Relaxed structures from a DFT study of interstitial Ru in Ge4SeS3 (P-1)

They can include metastable forms and reference structures, such as a clean host or a free molecule. Learned potentials proposed many of the starting structures, and made any amorphous part.

A periodic cell (Ge72RuS54Se18), relaxed in r2SCAN+rVV10:
145
Lattice="6.8548 8.5378 -10.6638 6.9353 8.5062 10.6651 10.3842 -8.4173 -10.6642" pbc="T T T"
Ge 14.597 1.164 -17.391
Ge 13.082 4.702 -14.665
Ge 14.265 -0.982 -14.596
Ge 16.477 1.825 -14.584
Ge 18.854 4.765 -14.6
Se 13.241 2.167 -14.466
S 16.626 -0.582 -14.287
S 15.456 5.102 -14.343
S 21.225 5.138 -14.293
S 13.713 -0.535 -12.255
S 10.326 2.216 -12.262
S 12.623 4.968 -12.323
S 11.437 -3.351 -12.247
S 16.053 2.273 -12.241
S 18.36 5.085 -12.246
Ge 11.334 -0.935 -12
Ge 13.655 1.872 -11.97
Ge 10.272 4.628 -11.974
Ge 15.959 4.69 -11.978
Ge 12.496 7.51 -11.964
Ge 18.317 7.506 -11.906
Ge 15.097 -1.667 -9.459
Ge 10.564 -7.344 -9.406
Ge 9.309 -1.678 -9.432
Ge 11.649 1.143 -9.388
Ge 17.413 1.165 -9.372
Ge 8.135 3.978 -9.438
Ge 13.921 3.995 -9.431
Ge 19.694 4.017 -9.413
Ge 10.471 6.797 -9.365
Ge 16.241 6.807 -9.368
Ge 12.796 9.562 -9.354
Ge 22.042 6.831 -9.347
Ge 12.759 -4.481 -9.146
S 12.707 -2.125 -9.084
S 9.261 0.739 -9.075
S 15.024 0.776 -9.078
S 11.545 3.558 -9.101
S 17.319 3.586 -9.088
S 8.08 6.397 -9.061
S 13.86 6.412 -9.052
S 19.65 6.44 -9.066
S 16.149 9.226 -9.092
S 21.984 9.266 -9.097
S 10.459 -4.903 -9.019
S 10.42 9.245 -9.014
S 7.568 -4.966 -7.024
S 6.401 0.68 -7.022
S 12.179 0.716 -7.023
Se 8.625 3.586 -6.955
S 5.225 6.335 -6.986
S 10.997 6.372 -7.006
S 16.775 6.405 -7.012
Se 19.032 9.281 -6.964
Se 9.79 -2.055 -6.933
Se 14.403 3.6 -6.941
Se 7.466 9.222 -6.918
Se 13.263 9.222 -6.863
Ge 6.531 -1.733 -6.738
Ge 12.304 -1.669 -6.699
Ge 8.768 1.06 -6.711
Ge 14.553 1.077 -6.723
Ge 5.37 3.925 -6.71
Ge 11.132 3.97 -6.728
Ge 16.914 3.998 -6.723
Ge 7.597 6.686 -6.687
Ge 13.375 6.698 -6.68
Ge 19.145 6.759 -6.704
Ge 15.753 9.676 -6.73
Ge 9.911 -4.571 -6.638
Ge 9.955 9.623 -6.628
Ge 5.199 1.792 -4.081
Ge 10.873 1.882 -3.966
Ge 13.052 4.644 -3.951
Ge 15.406 7.578 -3.981
Ge 17.654 10.333 -3.985
Ge 8.452 -1.031 -3.94
Ge 14.219 -0.996 -3.94
Se 5.256 -0.79 -3.852
Ge 16.634 1.913 -3.929
Ge 7.273 4.634 -3.877
Ge 18.87 4.713 -3.918
Ge 9.649 7.544 -3.941
Ge 11.868 10.324 -3.916
Ge 14.236 13.233 -3.95
S 7.552 2.21 -3.751
Se 15.549 5.054 -3.751
Se 10.977 -0.646 -3.731
S 13.256 2.239 -3.654
Se 9.786 5.023 -3.735
S 17.773 7.935 -3.698
Se 8.606 10.654 -3.703
Se 14.383 10.712 -3.724
S 16.609 13.57 -3.668
S 19.047 2.273 -3.63
Se 4.018 4.903 -3.593
S 12.016 7.914 -3.649
S 4.934 1.61 -1.69
S 2.274 -0.638 -1.589
S 8.031 -0.608 -1.584
S 13.842 -0.587 -1.57
S 10.364 2.202 -1.618
S 16.162 2.256 -1.59
S 12.647 5.061 -1.584
S 9.164 7.852 -1.58
S 14.928 7.889 -1.61
S 11.472 10.722 -1.55
S 13.749 13.569 -1.585
Ge 2.546 1.668 -1.523
S 6.867 4.991 -1.515
Ge 7.928 1.812 -1.382
Ge 13.76 1.837 -1.299
Ge 10.273 4.605 -1.261
Ge 16.033 4.691 -1.274
Ge 6.779 7.38 -1.273
Ge 12.54 7.481 -1.301
Ge 11.359 13.144 -1.274
Ge 9.095 10.267 -1.219
Ge 14.889 10.306 -1.247
Ge 13.662 15.981 -1.246
Ge 4.327 4.889 -1.001
Ru 3.875 2.815 0.087
Ge 8.15 3.961 1.148
Ge 11.66 1.132 1.222
Ge 10.462 6.796 1.202
Ge 13.977 3.959 1.279
Ge 12.812 9.616 1.284
S 8.08 6.362 1.544
S 5.713 3.418 1.589
S 11.594 3.552 1.578
S 13.871 6.379 1.556
S 10.423 9.215 1.58
S 12.701 12.032 1.579
S 8.666 3.521 3.544
Se 10.945 6.401 3.691
S 7.567 9.149 3.655
Se 9.794 12.046 3.743
S 2.932 3.511 3.803
Se 5.191 6.36 3.751
Ge 11.029 3.881 3.924
Ge 7.704 6.738 3.927
Ge 9.937 9.514 3.94
Ge 5.303 3.862 4.006
Ge 9.67 7.408 6.647
Se 6.358 7.813 6.936

A periodic cell (Ge32RuS24Se8), relaxed in r2SCAN+rVV10 with forces of up to 0.22 eV/Å left:
65
Lattice="2.3529 -11.3034 -0.0003 -11.5463 -0.0593 -0.0006 -3.515 2.8268 -10.6645" pbc="T T T"
Ge -1.093 -7.412 -9.494
Ge -6.785 -7.408 -9.369
Ge -10.241 -4.7 -9.356
Ge -7.988 -1.796 -9.374
Ge -2.281 -1.796 -9.409
Ge -5.799 1.048 -9.384
Ge -4.501 -4.514 -9.344
Ge -11.457 0.991 -9.299
S -3.468 -7.776 -9.165
S -9.173 -7.897 -9.069
S -12.64 -5.081 -9.106
S -10.345 -2.274 -9.088
S -8.219 0.638 -9.131
S -6.891 -4.988 -9.047
S -4.604 -2.099 -8.98
S -13.916 0.583 -9.035
S -3.958 -5.012 -7.061
S -9.741 -5.092 -7.001
S -10.972 0.568 -6.993
S -5.6 1.142 -7.005
Se -6.301 -7.803 -6.892
Se -0.533 -7.807 -6.934
Se -1.685 -2.18 -6.945
Se -7.497 -2.117 -6.877
Ge -3.155 1.077 -6.896
Ge -3.746 -7.467 -6.75
Ge -9.537 -7.488 -6.711
Ge -1.618 -4.695 -6.745
Ge -7.369 -4.622 -6.68
Ge -10.732 -1.849 -6.739
Ge -8.537 0.971 -6.739
Ge -4.859 -2.086 -6.414
Ru -4.437 -0.033 -5.264
Ge -8.833 -1.176 -4.116
Ge -1.925 -6.788 -4.009
Ge -7.707 -6.749 -3.963
Ge -11.069 -3.937 -4.009
Ge -5.308 -3.812 -3.978
Ge -9.955 -9.531 -3.949
Ge -4.229 -9.453 -3.921
Se -10.952 -6.46 -3.76
Se -5.187 -6.335 -3.754
Ge -2.99 -1.148 -3.788
S -7.587 -9.164 -3.655
S -1.832 -9.224 -3.67
S -8.688 -3.56 -3.717
S -2.919 -3.485 -3.654
Se -12.111 -0.784 -3.741
Se -6.334 -0.646 -3.684
S -9.213 -0.713 -1.676
S 1.129 -9.15 -1.586
S -8.083 -6.33 -1.594
S -2.316 -6.33 -1.617
S -5.779 -3.51 -1.582
S 0.033 -3.525 -1.617
S -4.68 -9.101 -1.549
S -3.462 -0.689 -1.496
Ge -7.041 -9.6 -1.302
Ge -1.265 -9.557 -1.272
Ge -8.193 -3.9 -1.329
Ge -11.566 -1.17 -1.257
Ge -10.461 -6.772 -1.246
Ge -4.705 -6.681 -1.243
Ge -2.343 -3.938 -1.242
Ge -5.822 -1.136 -1.141

A periodic cell (Ge72RuS54Se18, charge +1, atomic moments summing to 0.7 μB), relaxed in r2SCAN+rVV10 with forces of up to 0.12 eV/Å left:
145
Lattice="6.8548 8.5378 -10.6638 6.9353 8.5062 10.6651 10.3842 -8.4173 -10.6642" pbc="T T T"
Ge 14.507 1.26 -17.37
Ge 14.265 -0.894 -14.637
Ge 16.479 1.868 -14.647
Ge 13.059 4.765 -14.632
Ge 18.714 4.857 -14.526
Se 14.386 -3.421 -14.398
Se 13.233 2.234 -14.394
S 16.641 -0.53 -14.317
Se 19.007 2.346 -14.295
S 21.125 5.007 -14.34
S 15.418 5.143 -14.306
S 13.787 -0.581 -12.27
S 16.098 2.296 -12.269
S 12.554 5.085 -12.27
S 11.481 -3.405 -12.217
S 10.32 2.263 -12.248
S 18.299 5.156 -12.177
Ge 10.179 4.683 -11.968
Ge 11.395 -0.976 -11.941
Ge 13.732 1.833 -11.907
Ge 15.913 4.714 -11.947
Ge 12.504 7.51 -11.897
Ge 18.295 7.572 -11.903
Ge 10.446 -7.284 -9.452
Ge 12.718 -4.388 -9.397
Ge 9.302 -1.679 -9.399
Ge 15.082 -1.636 -9.4
Ge 8.137 3.967 -9.389
Ge 13.886 4.013 -9.422
Ge 19.682 4.046 -9.379
Ge 16.243 6.823 -9.353
Ge 11.633 1.184 -9.341
Ge 17.42 1.181 -9.323
Ge 10.462 6.814 -9.268
Ge 22.027 6.853 -9.315
S 12.674 -1.958 -9.158
S 10.3 -4.882 -9.133
S 11.504 3.628 -9.081
S 17.305 3.6 -9.067
S 13.852 6.416 -9.069
S 16.133 9.24 -9.087
S 21.903 9.271 -9.063
S 9.249 0.743 -9.049
S 15.039 0.764 -9.034
S 8.085 6.393 -9.04
S 19.638 6.465 -9.041
S 10.349 9.309 -8.987
S 7.442 -4.914 -7.05
S 12.707 -4.582 -6.978
S 6.389 0.694 -6.965
S 12.127 0.786 -7.002
S 5.245 6.36 -6.967
S 10.995 6.406 -6.953
S 16.758 6.414 -6.997
Se 9.801 -2.08 -6.914
Se 8.623 3.588 -6.907
Se 14.389 3.62 -6.928
Se 20.168 3.659 -6.901
Se 7.461 9.226 -6.895
Se 13.286 9.208 -6.911
Se 18.971 9.304 -6.933
Ge 9.761 10.008 -6.864
Ge 12.305 -1.674 -6.775
Ge 9.917 -4.609 -6.713
Ge 6.539 -1.722 -6.713
Ge 8.759 1.059 -6.676
Ge 14.487 1.108 -6.675
Ge 5.359 3.945 -6.678
Ge 11.139 3.985 -6.708
Ge 16.896 4.008 -6.706
Ge 7.625 6.674 -6.678
Ge 13.397 6.705 -6.701
Ge 19.128 6.785 -6.683
Ge 15.769 9.615 -6.719
Ru 10.614 11.508 -5.222
Ge 14.244 -1.036 -4.062
Ge 10.817 1.923 -3.963
Ge 16.588 1.918 -3.976
Ge 15.45 7.556 -3.951
Ge 17.67 10.328 -3.955
Ge 8.425 -0.987 -3.935
Ge 5.03 1.879 -3.942
Ge 7.246 4.664 -3.906
Ge 13.057 4.655 -3.941
Ge 18.806 4.707 -3.93
Ge 9.629 7.599 -3.933
Ge 14.214 13.219 -3.95
Se 5.165 -0.648 -3.715
Se 10.936 -0.595 -3.722
S 13.189 2.255 -3.655
S 18.955 2.297 -3.665
Se 15.569 5.032 -3.721
Se 9.762 5.082 -3.718
Ge 11.982 10.26 -3.748
Se 14.399 10.683 -3.685
S 16.564 13.61 -3.659
S 7.399 2.257 -3.64
S 12.026 7.937 -3.623
S 17.814 7.93 -3.645
S 13.821 -0.646 -1.662
S 2.241 -0.612 -1.556
S 8.025 -0.588 -1.571
S 4.526 2.207 -1.574
S 16.109 2.213 -1.604
S 10.309 2.254 -1.603
S 12.631 5.078 -1.573
S 9.146 7.877 -1.571
S 14.96 7.872 -1.575
S 13.721 13.546 -1.588
S 6.836 5.059 -1.54
S 11.502 10.705 -1.468
Ge 2.131 1.813 -1.314
Ge 7.923 1.837 -1.291
Ge 13.733 1.775 -1.31
Ge 4.455 4.627 -1.25
Ge 6.739 7.485 -1.284
Ge 11.361 13.124 -1.263
Ge 16.035 4.644 -1.223
Ge 10.251 4.666 -1.233
Ge 12.581 7.472 -1.229
Ge 14.917 10.283 -1.175
Ge 13.655 15.977 -1.238
Ge 9.126 10.266 -1.134
Ge 11.635 1.174 1.233
Ge 5.89 1.159 1.321
Ge 13.915 3.973 1.291
Ge 10.474 6.798 1.291
Ge 8.18 3.939 1.371
Ge 12.815 9.616 1.356
S 11.506 3.59 1.581
S 8.094 6.361 1.618
S 13.858 6.407 1.572
S 10.42 9.222 1.641
S 12.699 12.042 1.617
S 5.771 3.53 1.79
S 8.73 3.494 3.702
S 7.551 9.189 3.689
Se 5.192 6.36 3.781
Se 10.964 6.405 3.763
Ge 11.112 3.873 3.958
Ge 7.699 6.791 3.976
Ge 9.92 9.553 4.003
Ge 5.549 3.886 4.148
Ge 9.586 7.49 6.738
Se 6.353 7.795 6.927

A periodic cell (Ge32RuS24Se8, charge +1, atomic moments summing to 0.8 μB), relaxed in r2SCAN+rVV10 with forces of up to 0.18 eV/Å left:
65
Lattice="2.3529 -11.3034 -0.0003 -11.5463 -0.0593 -0.0006 -3.515 2.8268 -10.6645" pbc="T T T"
Ge -7.027 -7.368 -9.467
Ge -1.23 -7.334 -9.366
Ge -8.09 -1.714 -9.351
Ge -2.301 -1.728 -9.364
Ge -5.76 1.016 -9.424
Ge -4.524 -4.679 -9.332
Ge -10.302 -4.621 -9.28
Ge -11.511 1.038 -9.312
S -9.451 -7.832 -9.159
S -3.657 -7.861 -9.119
S -6.954 -4.924 -9.129
S -8.126 0.743 -9.056
S -12.728 -4.982 -9.023
S -4.663 -2.279 -9.044
S -10.458 -2.197 -9.041
S -13.886 0.657 -9.035
S -5.159 0.512 -7.068
Se -7.042 -7.388 -6.895
S -3.965 -5.213 -6.919
S -9.737 -5.043 -6.932
Se -1.821 -2.082 -6.886
Se -7.638 -1.972 -6.87
S -10.854 0.634 -6.944
Se -1.191 -7.725 -6.809
Ge -3.77 -7.592 -6.783
Ge -9.592 -7.472 -6.758
Ge -7.347 -4.682 -6.71
Ge -10.831 -1.768 -6.671
Ge -5.098 -1.834 -6.701
Ge -8.419 0.852 -6.656
Ge -2.897 1.074 -6.685
Ge -1.623 -4.619 -6.646
Ru -5.494 -8.518 -5.322
Ge -9.801 -9.564 -4.125
Ge -11.134 -3.863 -3.965
Ge -5.337 -3.852 -4.003
Ge -3.087 -1.088 -3.984
Ge -1.963 -6.687 -3.878
Ge -8.881 -1.097 -3.944
Ge -4.002 -9.616 -3.841
Ge -7.773 -6.655 -3.826
Se -12.106 -0.764 -3.753
S -7.349 -9.061 -3.726
S -1.729 -9.146 -3.659
Se -11.017 -6.389 -3.7
Se -5.262 -6.404 -3.697
S -2.966 -3.493 -3.671
Se -6.323 -0.756 -3.717
S -8.757 -3.49 -3.637
S 1.237 -9.147 -1.673
S -5.826 -3.533 -1.605
S -0.071 -3.457 -1.576
S -9.251 -0.673 -1.592
S -3.455 -0.68 -1.588
S -4.558 -9.202 -1.547
S -8.155 -6.289 -1.493
S -2.342 -6.291 -1.53
Ge -6.958 -9.571 -1.311
Ge -1.153 -9.566 -1.313
Ge -8.228 -3.857 -1.268
Ge -2.459 -3.851 -1.294
Ge -4.684 -6.781 -1.168
Ge 1.035 -6.749 -1.215
Ge -11.651 -1.099 -1.242
Ge -5.831 -1.138 -1.194

A periodic cell (Ge32RuS24Se8, charge +1, atomic moments summing to 0.7 μB), relaxed in r2SCAN+rVV10:
65
Lattice="2.3529 -11.3034 -0.0003 -11.5463 -0.0593 -0.0006 -3.515 2.8268 -10.6645" pbc="T T T"
Ge -6.77 -7.655 -9.539
Ge -1.061 -7.424 -9.441
Ge -8.012 -1.873 -9.427
Ge -2.217 -1.807 -9.442
Ge -11.461 0.966 -9.389
Ge -5.757 1.041 -9.393
Ge -10.295 -4.679 -9.313
S -9.167 -7.909 -9.17
Ge -4.903 -4.52 -9.171
S -3.394 -7.869 -9.115
S -12.737 -5.077 -9.097
S -10.4 -2.267 -9.105
S -4.629 -2.218 -9.125
S -13.857 0.549 -9.121
S -8.132 0.784 -9.097
S -7.313 -4.441 -9.01
S -4.082 -4.99 -7.06
S -5.163 0.636 -7.052
Se -0.534 -7.835 -6.979
Se -6.399 -7.658 -7.047
S -10.946 0.605 -7.029
S -9.915 -5.065 -6.94
Se -1.758 -2.154 -6.946
Se -7.629 -1.988 -6.869
Ge -9.584 -7.484 -6.766
Ge -3.894 -7.406 -6.786
Ge -1.653 -4.668 -6.769
Ge -2.773 0.947 -6.758
Ge -8.576 1.064 -6.762
Ge -10.772 -1.803 -6.74
Ge -5.097 -1.733 -6.69
Ge -7.573 -4.577 -6.583
Ge -9.846 -9.591 -4.02
Ge -4.115 -9.498 -4.044
Ge -1.939 -6.795 -4.04
Ge -11.16 -3.894 -3.979
Ge -5.358 -3.79 -3.959
Ge -3.049 -1.188 -4.001
Ge -8.915 -1.077 -3.967
Ge -7.798 -6.784 -3.95
S -1.729 -9.206 -3.815
Se -5.306 -6.314 -3.828
Se -11.011 -6.432 -3.745
S -8.777 -3.501 -3.692
Se -12.105 -0.807 -3.729
Se -6.385 -0.683 -3.744
S -7.514 -9.167 -3.576
S -2.961 -3.564 -3.602
S 1.11 -9.188 -1.647
S -4.541 -9.045 -1.62
S -2.418 -6.452 -1.625
S -8.182 -6.329 -1.592
S -5.869 -3.47 -1.596
S -0.024 -3.543 -1.587
S -9.235 -0.721 -1.574
S -3.477 -0.684 -1.618
Ge -1.179 -9.641 -1.545
Ge -4.811 -6.657 -1.352
Ge 0.999 -6.74 -1.264
Ge -8.271 -3.89 -1.327
Ge -5.881 -1.072 -1.256
Ge -6.961 -9.629 -1.169
Ge -2.402 -3.96 -1.221
Ge -11.616 -1.175 -1.21
Ru -2.687 -8.509 -0.127

A periodic cell (Ge32RuS24Se8), relaxed in r2SCAN+rVV10:
65
Lattice="2.3529 -11.3034 -0.0003 -11.5463 -0.0593 -0.0006 -3.515 2.8268 -10.6645" pbc="T T T"
Ge -8.153 -1.714 -9.66
Ge -1.122 -7.357 -9.521
Ge -6.855 -7.447 -9.439
Ge -11.489 0.966 -9.444
Ge -5.778 1.06 -9.42
Ge -10.224 -4.773 -9.278
Ge -4.501 -4.665 -9.311
Ge -2.362 -1.746 -9.242
S -9.242 -7.899 -9.133
S -3.492 -7.821 -9.131
S -12.632 -4.99 -9.064
S -6.874 -5.02 -9.055
S -10.572 -2.368 -9.143
S -13.903 0.553 -9.102
S -8.168 0.682 -9.103
S -4.646 -2.204 -9.032
Se -7.642 -2.154 -7.051
Se -0.585 -7.783 -7.004
S -9.699 -5.122 -6.959
S -3.976 -5.037 -6.98
S -10.974 0.56 -7.023
S -5.248 0.67 -7.043
Se -6.367 -7.82 -6.932
Ge -9.588 -7.551 -6.774
Se -1.818 -2.127 -6.833
Ge -3.844 -7.463 -6.742
Ge -1.621 -4.653 -6.661
Ge -7.339 -4.646 -6.679
Ge -10.851 -1.803 -6.718
Ge -5.172 -1.716 -6.652
Ge -8.603 0.936 -6.702
Ge -2.88 1.011 -6.706
Ge -10.001 -9.443 -3.994
Ge -7.533 -6.768 -3.991
Ge -10.994 -3.816 -4.02
Ge -4.259 -9.484 -3.908
Ge -1.749 -6.73 -3.929
Se -10.698 -6.373 -3.89
Ge -5.267 -3.862 -3.868
Ge -8.898 -1.145 -3.926
Ge -3.147 -1.097 -3.88
S -7.609 -9.206 -3.764
Se -4.935 -6.39 -3.829
S -1.841 -9.139 -3.663
Se -6.402 -0.715 -3.721
Se -12.212 -0.644 -3.726
S -8.693 -3.543 -3.577
S -2.9 -3.501 -3.587
S -4.786 -9.132 -1.557
S 0.995 -8.954 -1.577
S -7.408 -6.753 -1.574
S 0.006 -3.311 -1.628
S -9.314 -0.641 -1.616
S -1.552 -6.336 -1.506
S -5.847 -3.54 -1.515
S -3.535 -0.647 -1.537
Ge -7.191 -9.453 -1.358
Ge 0.877 -6.564 -1.447
Ge -1.364 -9.522 -1.305
Ge -5.017 -6.714 -1.308
Ge -2.243 -3.963 -1.259
Ge -11.637 -1 -1.272
Ge -5.91 -1.159 -1.23
Ge -8.453 -3.667 -1.094
Ru -8.905 -5.774 -0.04

A periodic cell (Ge32RuS24Se8, charge +3, net moment 1 μB), relaxed in HSE06 with forces of up to 0.18 eV/Å left:
65
Lattice="2.3529 -11.3034 -0.0003 -11.5463 -0.0593 -0.0006 -3.515 2.8268 -10.6645" pbc="T T T"
Ge -6.784 -7.505 -9.432
Ge -1.089 -7.42 -9.443
Ge -10.267 -4.644 -9.399
Ge -8.092 -1.735 -9.427
Ge -11.428 0.955 -9.353
Ge -5.773 1.061 -9.343
Ge -4.645 -4.357 -9.239
Ge -2.523 -1.638 -9.235
S -9.169 -7.925 -9.133
S -3.474 -7.793 -9.13
S -12.609 -5.09 -9.111
S -6.844 -5.01 -9.142
S -10.46 -2.233 -9.076
S -13.903 0.586 -9.096
S -8.168 0.678 -9.086
S -4.901 -1.99 -8.898
S -9.695 -5.103 -7.082
S -3.98 -4.977 -7.14
Se -0.554 -7.78 -6.972
Se -1.808 -2.141 -6.999
S -10.966 0.581 -6.994
Se -6.349 -7.788 -6.932
Se -7.694 -2.129 -6.901
S -5.303 0.816 -6.931
Ge -9.55 -7.504 -6.786
Ge -3.839 -7.418 -6.795
Ge -1.595 -4.664 -6.811
Ge -7.376 -4.657 -6.718
Ge -10.809 -1.808 -6.737
Ge -8.587 0.972 -6.702
Ge -2.901 1.028 -6.659
Ge -5.343 -1.491 -6.196
Ge -1.808 -6.769 -4.102
Ge -9.795 -9.648 -4.014
Ge -4.14 -9.421 -3.981
Ge -7.564 -6.849 -4.018
Ge -11.084 -3.949 -4.038
Se -10.836 -6.496 -3.892
Ge -5.436 -3.862 -3.936
Ge -8.975 -1.121 -3.948
Ge -3.115 -0.976 -3.904
S -3.086 -3.383 -3.77
Se -6.422 -0.682 -3.771
S -7.445 -9.241 -3.665
S -1.742 -9.121 -3.676
Se -5.092 -6.359 -3.647
S -8.775 -3.524 -3.647
Se -12.122 -0.859 -3.627
S -2.202 -6.132 -1.686
S -4.548 -9.211 -1.593
S 1.21 -9.157 -1.62
S -8.053 -6.387 -1.62
S -0.189 -3.625 -1.624
S -5.88 -3.502 -1.582
S -9.219 -0.735 -1.565
S -3.526 -0.611 -1.554
Ge -10.291 -6.914 -1.53
Ge -2.632 -3.73 -1.463
Ge -6.954 -9.607 -1.285
Ge -1.242 -9.492 -1.327
Ge -8.258 -3.936 -1.3
Ge -5.889 -1.08 -1.24
Ge -4.569 -6.836 -1.124
Ge -11.55 -1.183 -1.102
Ru -0.369 -5.578 -0.264

A periodic cell (Ge32RuS24Se8, charge +2), relaxed in HSE06:
65
Lattice="2.3529 -11.3034 -0.0003 -11.5463 -0.0593 -0.0006 -3.515 2.8268 -10.6645" pbc="T T T"
Ru -12.415 -2.895 -10.45
Ge -1.173 -7.288 -9.553
Ge -8.177 -1.724 -9.532
Ge -6.859 -7.432 -9.443
Ge -4.482 -4.573 -9.369
Ge -11.501 0.968 -9.35
Ge -5.771 1.086 -9.384
Ge -10.208 -4.723 -9.268
S -9.217 -7.909 -9.122
S -3.509 -7.779 -9.113
S -6.869 -5.018 -9.097
Ge -2.388 -1.633 -9.12
S -8.178 0.667 -9.087
S -12.615 -4.856 -9.03
S -10.562 -2.343 -8.997
S -4.659 -2.125 -9.039
S -13.939 0.634 -9.033
Se -0.612 -7.665 -7.038
S -9.675 -5.12 -6.955
S -3.997 -4.982 -7.026
Se -7.629 -2.172 -7.016
S -10.99 0.603 -6.997
S -5.281 0.713 -7.007
Se -6.322 -7.84 -6.918
Ge -9.623 -7.516 -6.776
Ge -3.782 -7.385 -6.734
Ge -7.327 -4.676 -6.748
Se -1.886 -2.032 -6.734
Ge -5.153 -1.686 -6.669
Ge -8.596 0.904 -6.707
Ge -2.928 1.125 -6.664
Ge -1.669 -4.559 -6.635
Ge -10.917 -1.763 -6.597
Ge -7.392 -7.026 -4.422
Ge -9.835 -9.563 -4.022
Ge -4.144 -9.499 -3.973
Ge -5.328 -3.87 -3.988
Ge -1.89 -6.716 -3.935
Ge -11.12 -3.868 -3.883
Ge -8.891 -1.129 -3.874
Ge -3.17 -1.017 -3.885
S -7.427 -9.37 -3.773
Se -4.997 -6.399 -3.835
S -1.764 -9.113 -3.672
Se -10.876 -6.392 -3.721
Se -12.177 -0.741 -3.681
Se -6.383 -0.737 -3.738
S -8.724 -3.584 -3.58
S -3.015 -3.421 -3.601
S -7.711 -6.65 -1.774
S -4.591 -9.178 -1.6
S 1.178 -9.104 -1.592
S -2.259 -6.289 -1.6
S -5.876 -3.533 -1.569
S -0.105 -3.441 -1.57
Ge -10.122 -6.87 -1.484
Ge -8.069 -4.254 -1.49
S -9.258 -0.749 -1.545
S -3.558 -0.602 -1.536
Ge -6.986 -9.568 -1.361
Ge -1.29 -9.475 -1.317
Ge -4.668 -6.761 -1.306
Ge -2.446 -3.885 -1.281
Ge -11.635 -1.117 -1.215
Ge -5.941 -1.049 -1.242

A periodic cell (Ge32RuS24Se8, charge +1, net moment 1 μB), relaxed in HSE06 with forces of up to 0.15 eV/Å left:
65
Lattice="2.3529 -11.3034 -0.0003 -11.5463 -0.0593 -0.0006 -3.515 2.8268 -10.6645" pbc="T T T"
Ge -12.57 -7.475 -9.427
Ge -6.881 -7.516 -9.387
Ge -10.173 -4.797 -9.417
Ge -4.702 -4.514 -9.425
Ge -13.443 -1.836 -9.364
Ge -5.584 1.003 -9.371
Ge -11.339 0.925 -9.317
S -5.402 -2.152 -9.164
Ge -7.804 -1.932 -9.233
S -3.398 -7.87 -9.129
S -9.222 -7.824 -9.07
S -12.577 -5.053 -9.135
S -11.055 -1.77 -9.12
S -7.944 0.439 -9.111
S -13.718 0.565 -9.099
S -6.94 -5.158 -9.017
S -9.808 -5.002 -7.08
S -4.003 -5.002 -7.117
S -5.117 0.63 -7.014
Se -6.29 -7.902 -6.947
Se -0.553 -7.8 -6.933
S -10.904 0.691 -6.927
Ge -9.607 -7.422 -6.75
Ge -3.794 -7.403 -6.798
Ge -1.658 -4.638 -6.757
Se -7.778 -2.18 -6.795
Se -1.976 -2.11 -6.844
Ge -7.469 -4.723 -6.662
Ge -5.194 -1.77 -6.747
Ge -10.955 -1.736 -6.684
Ge -8.503 0.896 -6.704
Ge -2.706 0.96 -6.747
Ge -4.011 -9.571 -3.964
Ge -1.761 -6.819 -3.998
Ge -5.303 -3.884 -3.965
Ge -9.867 -9.508 -3.939
Ge -7.601 -6.776 -3.944
Ge -11.158 -3.9 -3.948
Ge -3.088 -1.063 -3.928
Ge -8.868 -1.014 -3.894
Se -5.091 -6.41 -3.837
S -2.954 -3.487 -3.675
S -8.795 -3.436 -3.694
Se -12.107 -0.751 -3.746
S -1.656 -9.203 -3.612
S -7.491 -9.139 -3.594
Se -10.839 -6.407 -3.618
Se -6.323 -0.775 -3.628
S 1.249 -9.195 -1.559
S -4.549 -9.142 -1.587
S -2.298 -6.322 -1.628
S -5.851 -3.648 -1.562
S -0.065 -3.479 -1.6
Ge -4.567 -6.803 -1.451
S -7.901 -6.192 -1.542
S -3.411 -0.706 -1.539
S -9.252 -0.642 -1.542
Ge -2.435 -3.858 -1.355
Ge -8.266 -3.796 -1.396
Ge -6.959 -9.543 -1.25
Ge -1.144 -9.589 -1.245
Ge -11.641 -1.11 -1.245
Ge -10.316 -6.857 -1.064
Ge -5.758 -1.19 -1.103
Ru -6.067 -5.626 -0.01

A periodic cell (Ge32RuS24Se8), relaxed in HSE06 with forces of up to 0.16 eV/Å left:
65
Lattice="2.3529 -11.3034 -0.0003 -11.5463 -0.0593 -0.0006 -3.515 2.8268 -10.6645" pbc="T T T"
Ru -9.59 -2.773 -10.638
Ge -10.023 -4.887 -9.571
Ge -6.856 -7.553 -9.38
Ge -12.572 -7.394 -9.428
Ge -4.714 -4.523 -9.404
Ge -13.449 -1.844 -9.352
Ge -5.583 1.016 -9.361
Ge -11.297 0.892 -9.303
S -12.634 -5.017 -9.151
S -5.42 -2.159 -9.151
Ge -7.826 -1.937 -9.209
S -3.399 -7.861 -9.122
S -11.074 -1.808 -9.1
S -7.935 0.445 -9.082
S -13.694 0.565 -9.103
S -9.174 -7.921 -9.046
S -6.954 -5.185 -9.028
S -9.79 -5.018 -7.103
S -4.041 -4.998 -7.094
S -5.102 0.637 -7.013
Se -6.28 -7.91 -6.935
Se -0.541 -7.783 -6.943
S -10.877 0.643 -6.912
Ge -3.796 -7.397 -6.79
Ge -1.676 -4.642 -6.813
Se -7.785 -2.184 -6.772
Se -1.992 -2.108 -6.836
Ge -2.688 0.98 -6.764
Ge -9.59 -7.41 -6.746
Ge -7.497 -4.742 -6.652
Ge -10.949 -1.788 -6.692
Ge -5.198 -1.766 -6.738
Ge -8.488 0.884 -6.682
Ge -9.868 -9.505 -3.957
Ge -1.757 -6.803 -4.004
Ge -11.134 -3.924 -3.975
Ge -5.306 -3.86 -3.991
Ge -4.048 -9.518 -3.939
Ge -7.622 -6.774 -3.936
Ge -3.08 -1.054 -3.927
Ge -8.888 -1.03 -3.897
Se -5.11 -6.387 -3.821
S -8.78 -3.452 -3.695
S -2.955 -3.474 -3.674
Se -12.105 -0.752 -3.741
Se -6.343 -0.728 -3.666
S -1.683 -9.183 -3.603
S -7.502 -9.135 -3.633
Se -10.833 -6.421 -3.611
S 1.244 -9.197 -1.565
S -4.584 -9.109 -1.558
S -2.297 -6.303 -1.635
S -5.846 -3.586 -1.604
S -0.06 -3.486 -1.617
S -9.235 -0.682 -1.55
S -7.897 -6.204 -1.519
S -3.434 -0.693 -1.546
Ge -4.575 -6.758 -1.421
Ge -8.248 -3.803 -1.38
Ge -2.428 -3.847 -1.352
Ge -6.993 -9.551 -1.224
Ge -1.145 -9.579 -1.242
Ge -5.8 -1.161 -1.161
Ge -11.617 -1.125 -1.24
Ge -10.31 -6.862 -1.02
